{"compound": "F6Li2MgZn", "space_group": "P4/mmm", "method": "r²SCAN+D3(BJ)", "E_f [eV per atom]": -2.98}